{"compound": "cubic PbTiO3", "system": "started as Pm-3m", "method": "DFT-PBEsol", "energy relative to the P4mm structure [meV/atom]": 15.92}